Task: estimate the r2SCAN+rVV10 on rev-vdW-DF2 geometries result for an ordered monolayer of the thiol C11H25NS (R-SH → RS* + ½ H2, R = 11-aminoundecyl) on (111) face of bare aluminum (4.84 molecules per nm², 1 per cell) (remark: this kind of calculation missed its lab check; such changes were mostly too negative; a thicker slab binds a little more weakly).
Answer: overlayer-induced change in work function ΔW -1.43 eV

Q: What does rev-vdW-DF2 give for an ordered monolayer of the thiol C11H25NS (R-SH → RS* + ½ H2, R = 11-aminoundecyl) on bare Ag(111) (5.56 molecules per nm², 2 per cell) (remark: this kind of calculation missed its lab check; without the metal adatoms that real thiolates bind; such changes were mostly too negative)?
A: The overlayer-induced change in work function ΔW is -1.28 eV.